First-principles data

LC-ωPBE-D3(BJ)/SMD//B3LYP-D4 predicts that silicon oxidation by aqueous H<sub>2</sub>O<sub>2</sub> in the cluster approximation (Si-Si bond of SiH<sub>2</sub>(SiH<sub>3</sub>)-SiH<sub>3</sub>) (reactants plus 4 explicit H2O, etchant conc. 1 M, multistep oxidative route) (remark: this method missed its lab check; the change with temperature is unreliable) has a log₁₀(k<sub>TST</sub>/s⁻¹) per bond (80 °C, [etchant] = 1 M) of -8.5.

r2SCAN with HSE06 band edges gives Rh substituting for Al (RhAl) in InAlP<sub>2</sub> (P-4m2, tetragonal) (remark: less sure for a partly filled d or f shell; a lower state may be missing) an ε(+1/0) − E<sub>v</sub> of 0.60 eV, an E<sub>c</sub> − ε(+1/0) of 1.66 eV, an ε(0/−1) − E<sub>v</sub> of 1.19 eV and an E<sub>c</sub> − ε(0/−1) of 1.07 eV.

PW6B95-D3(BJ)//ωB97X-D3(BJ) predicts that the reactant complex (RC) for the ligand-exchange reaction NiCl<sub>2</sub> + AlH(CH<sub>3</sub>)<sub>2</sub> → NiHCl + Al(CH<sub>3</sub>)<sub>2</sub>Cl in the gas phase (spin triplet) (remark: not checked against measurements) has a H − H(separated reactants) at 298 K of -117.9 kJ/mol.

r2SCAN+rVV10 gives the reaction Si-O + H2 → Si-H + H-O of one molecule with one Si-O bond in amorphous SiOₓ with x = 1.75 (modelled as Si40O70) (at one 1.61 Å bond picked as typical, with the attacked Si bonded to 4 O, and the leaving O to 2 Si at an angle of 123° to the bond, at the transition state) (remark: the glass is a bond-switching model; the highest of 2 saddles) a magnitude of the imaginary frequency with all other glass atoms fixed of 917 cm⁻¹, a leaving-group distance d(Si–O_lg) at the attacked Si of 1.77 Å, a separation between the Si under attack and the incoming molecule's attacking H of 1.66 Å, a H···H distance (attacking atom of the molecule to transferred atom) of 1.26 Å and a separation between the departing oxygen and the hydrogen being transferred of 1.08 Å.

binary-encounter-Bethe (BEB) theory on G0W0 levels//ωB97X-D3(BJ) predicts that gaseous SiMe(NH2) (name: amido(methyl)silicon) (remark: not checked against measurements) has a total ionization cross section at an incident electron energy of 10 eV of 0.418 Å², a total ionization cross section at an incident electron energy of 12 eV of 1.06 Å², a total ionization cross section at an incident electron energy of 15 eV of 2.31 Å², a total ionization cross section at an incident electron energy of 20 eV of 4.57 Å², a total ionization cross section at an incident electron energy of 30 eV of 7.55 Å² and a total ionization cross section at an incident electron energy of 50 eV of 9.66 Å².

CCSD(T) with measured sublimation enthalpies and rev-vdW-DF2's formation energy of the solid predicts that the formation of solid TiSi<sub>2</sub> from TiF<sub>4</sub>(g) and 3 Si<sub>2</sub>H<sub>6</sub>(g) with release of SiF<sub>4</sub>(g), 3 H<sub>2</sub>(g) and 3 SiH<sub>4</sub>(g) has a heat of reaction at 298 K (ΔH) of -3.16 eV.

PBE0-D3(BJ)/SMD//B3LYP-D4 gives the aqueous cleavage of the Si-As bond of SiF3-AsH2 (a cluster model of arsenic-doped silicon) by HF (with 3 extra explicit water molecules and 1 M etchant, via an associative route) (remark: this method missed its lab check) a reactant-complex free energy at 25 °C, referenced to the free reactants of 39.1 kJ/mol, a relative free energy ΔG of the adduct IM1 at 25 °C (separated reactants taken as zero) of 10.6 kJ/mol, a relative free energy of TS2 at 25 °C (Si-O bond formation, separated reactants taken as zero) of 49.9 kJ/mol, a Gibbs free energy change from the separated reactants to the second intermediate, an adduct, at 25 °C of 48.2 kJ/mol and a Gibbs free energy of TS3 (Si-As bond cleavage and H transfer) relative to the separated reactants at 25 °C of 44.2 kJ/mol.

optB88-vdW//rev-vdW-DF2 predicts that CH3C(O)CHCCH2 adsorbed on Al/Cu-terminated η2-CuAl(001) (axes b < c < a) (remark: the same calculation in rev-vdW-DF2 missed its lab check on binding energies) has an adsorption Gibbs free energy ΔG<sub>ads</sub>(T, p) at T = 200 °C and p = 10 Pa, harmonic approximation of -1.93 eV, an adsorption Gibbs free energy ΔG<sub>ads</sub>(T, p) at T = 300 °C and p = 10 Pa, harmonic approximation of -1.62 eV and an adsorption Gibbs free energy ΔG<sub>ads</sub>(T, p) at T = 400 °C and p = 10 Pa, harmonic approximation of -1.32 eV.

rev-vdW-DF2 predicts that the band of the torsion of CH3 bonded to Si (mixed with the torsion of CH3 bonded to N; one mode per cell) at the reacting site after the step SiMe3* → SiMe2* + Me* (earlier: SiMe3(NMe2) dissociates at its bond to NMe2) on clean Ru(0001) (cell covering 1.0 square nanometres) (remark: such values missed their lab check in r2SCAN+rVV10; the product may have lower forms) has a harmonic vibrational frequency of 359 cm⁻¹.

CCSD(T)//PBE0-D3(BJ) gives the gas-phase reaction IrHF2 → IrF + HF (remark: not checked against measurements; spin-orbit coupling is treated only roughly; the program warned about an electronic state) a reaction enthalpy at 298 K of 201.9 kJ/mol.

binary-encounter-Bethe (BEB) theory on G0W0 levels//ωB97X-D3(BJ) predicts that gaseous AlH2(NHtBu) (name: (tert-butylamido)dihydridoaluminium) (remark: not checked against measurements) has an electron energy at the ionization cross section maximum of 70 eV.

DFT-PBEsol gives randomly placed Ge atoms on Al sites in NiAl (Pm-3m) (11.8 per 100 lattice sites, or 24% of the Al sites) a shortest Ge–Ge distance of 2.91 Å, a minimum Ge–Al nearest-neighbor distance of 2.78 Å, a minimum Ge–Ni nearest-neighbor distance of 2.40 Å, a shortest Al–Al distance of 2.77 Å, a minimum Al–Ni nearest-neighbor distance of 2.43 Å and a shortest Ni–Ni distance of 2.70 Å.

r2SCAN+rVV10 on r2SCAN geometries gives one impact of a neutral 25 eV Ar atom on Si(100)-(2×1), with one H on each dimer atom, after adding 5.1 HF per nm² (incident along the surface normal, on a trajectory passing 1.55 Å from the F atom 0.4 Å above the top and 1.44 Å from the Si atom 0.5 Å below the top, substrate at 0 K, at the moment of maximum force on the projectile) (remark: not checked against measurements; one trajectory, not a mean) a system potential energy measured from that of the unperturbed target and the free projectile of 4.12 eV.

optB88-vdW//rev-vdW-DF2 predicts that CH<sub>3</sub>CHC on Al-terminated D0₂₃-ZrAl<sub>3</sub>(110) (remark: the same calculation in rev-vdW-DF2 missed its lab check) has a formation energy relative to CH<sub>4</sub>(g) and H<sub>2</sub>(g) of 2.72 eV.

r2SCAN+rVV10 predicts that one Nb atom on substrate-free monolayer 1H-MoTe<sub>2</sub> with an isolated O_Te point defect in the top Te sublayer (at the preferred binding site) has a Δz from the sheet mid-plane (positive upward) of 0.05 Å, a Nb Bader charge of 1.23 e, a Hirshfeld atomic spin moment, Nb of 0.13 Bohr magnetons, a total spin magnetic moment of 1 Bohr magnetons, a d<sub>min</sub>(Nb–O) of 2.22 Å and a d<sub>min</sub>(Nb–Mo) of 2.60 Å.

LAK with a full core hole on r2SCAN geometries gives the O atom (of those within 4 Å) whose 1s level changes most at an O vacancy (charge 0) in amorphous In-Ga-Zn oxide (In:Ga:Zn = 5:1:6) (remark: such values missed their lab check; a learned potential made the glass; some sites may ionize in a larger cell; some sites include a lasting rearrangement of the glass) an average defect-induced shift in the oxygen K-edge absorption onset over the 3 sites with 1 Ga and 3 Zn bonded neighbours, each referenced to the same atom without the defect of -0.25 eV, an average defect-induced shift in the absorption onset of the O K edge, same atom with and without the defect, for the 3 absorbing sites bonded to 2 In, 1 Ga and 1 Zn of -0.33 eV, an average defect-induced shift in the oxygen K-edge absorption onset over the 5 sites with 1 In and 3 Zn bonded neighbours, each referenced to the same atom without the defect of -0.08 eV, a site-averaged oxygen K-edge X-ray absorption centroid shift (26 sites, each referenced to the same atom without the defect) of -0.01 eV, an O K-edge absorption centroid shift relative to the same atom without the defect, minimum over 26 sites of -0.44 eV and a defect-induced shift of the O K-edge XAS centroid for the same atom (highest of 26 sites) of 0.34 eV.

r2SCAN + harmonic transition-state theory gives Cl<sub>i</sub> migration in NbAl<sub>3</sub> (I4/mmm, tetragonal) (along the fastest axis, parallel to the (001) plane, HCl and H<sub>2</sub> partial pressures of 1 bar each, dilute-solution approximation, compound formation neglected) (remark: not checked against measurements) a log₁₀ of the permeability Φ (atoms m⁻¹ s⁻¹) at 100 °C of -75.4, a log₁₀ of the permeability Φ (atoms m⁻¹ s⁻¹) at 400 °C of -34.0 and a log₁₀ of the permeability Φ (atoms m⁻¹ s⁻¹) at 800 °C of -14.8.

rev-vdW-DF2 predicts that an adatom of Ta on free-standing monolayer 2H-MoS2 (remark: the same atoms are lower as another defect; such values missed their lab check) has an ε(+1/0) − E<sub>v</sub> of 0.84 eV, an E<sub>c</sub> − ε(+1/0) of 0.88 eV and a (+1/0) transition level referenced to vacuum of -5.32 eV.

PBEsol (partly with r2SCAN force constants) + T-matrix gives Ir substituting for C (IrC) in 4H-SiC (4H, C(k) site, q = +1) (remark: not checked against measurements; the defect's scattering is probably a little low; a charged defect's resonance can depend on the cell's size; from a small supercell, whose images affect the defect strongly) a minimum resonant phonon-scattering frequency, sharp or broad, from the phase shifts δ(ω) of 2.0 THz.

DFT-HSE06 predicts that an O vacancy with added H near the interface of orthorhombic Hf0.5Zr0.5O2(100) on amorphous SiO2 (1.9 Å into the amorphous SiO2 from interface 1) (remark: one site in one model; a metastable level; this method missed its lab check) has a (0/-1) charge transition level above the VBM of orthorhombic Hf<sub>0.5</sub>Zr<sub>0.5</sub>O<sub>2</sub> of 2.52 eV.

RPBE//rev-vdW-DF2 predicts that the reaction Si2H6* → SiH3SiH2* + H* on Si-terminated tetragonal MoSi2(112) precovered with 4.8 Cl per nm² (1.24 nm² cell) (remark: the surface itself rearranges; the layer rearranges into a higher form than its reference, and a lower one may exist; only an estimate, as no saddle converged; the reactant is unbound in this method, so this means little) has an intrinsic activation energy of the surface step, from the adsorbed reactant of 0.94 eV.

DD-r2SCAN gives S substituting for N neighboring Li substituting for Ga (SN–LiGa) in GaN (most stable geometry for each charge state) (remark: not checked against measurements) a lowest principal elastic dipole moment at charge 0 (positive sign: defect expands the lattice) of 12.2 eV, an intermediate principal elastic dipole component, charge 0 (sign convention: positive = expansive) of 16.4 eV and a maximum eigenvalue of the elastic dipole tensor P<sub>ij</sub> for q = 0 (positive = expansive) of 17.5 eV.

DFT-r2SCAN predicts that a Si vacancy with added H near the interface of pseudomorphic Si0.75Ge0.25 on Si(001) (distance from interface 1 into the Si: 3.4 Å) (remark: one site in one model; not checked against measurements) has an energy gain on capture of a free H atom (positive if bound) without change of the charge state +1 of 3.09 eV, an energy gain on capture of a free H atom (positive if bound) without change of the charge state -1 of 3.05 eV, an energy gain on capture of a free H atom (positive if bound) without change of the charge state -2 of 2.73 eV, an E<sub>b</sub> vs. free H atom (E<sub>F</sub> = E<sub>v</sub> + E<sub>g</sub>/2 in Si<sub>0.75</sub>Ge<sub>0.25</sub>, > 0 if bound) of 3.08 eV and a binding energy with respect to free atomic hydrogen for a Fermi level at the Si<sub>0.75</sub>Ge<sub>0.25</sub> conduction-band edge (positive means favourable) of 2.88 eV.

B3LYP-D4/C-PCM predicts that the first transition state in aqueous cleavage of the Si-O bond of Si(OSiH<sub>3</sub>)(OH)F-OSiH<sub>3</sub> (cluster model of SiO<sub>2</sub>) by OH⁻ with N(CH<sub>3</sub>)<sub>4</sub>⁺ (3 further explicit waters, etchant at 1 mol/L, its parts already together, associative path; at this point: Si-O forms and 2 H transfers) has an internuclear distance of the scissile Si–O bond to the leaving group of 1.641 Å, a magnitude of the imaginary vibrational frequency of 144 cm⁻¹, a forming Si–O bond distance of 2.258 Å and a ∠(forming bond, bond to LG) of 82 deg.